transition-state theory on rev-vdW-DF2//r2SCAN+rVV10 gives the reaction O-WF5* + N2H4 → O-WF4(NHNH2)* + HF (co-reactant's ligand exchange; following O-H* + WF6 → O-WF5* + HF; the grafted W is bonded to one O of the surface) on hydroxylated α-cristobalite SiO₂(101) with 4.9 single silanols per nm² (1.63 nm² cell) (remark: r2SCAN+rVV10 missed its lab check on barriers; a higher saddle may lie on the way; a lower path may exist; the products lie above the transition state) a log10 of the surface reaction rate constant in s⁻¹, starting from the adsorbed state, at 300 °C of 0.3 and a log10 of the surface reaction rate constant in s⁻¹, starting from the adsorbed state, at 400 °C of 1.8.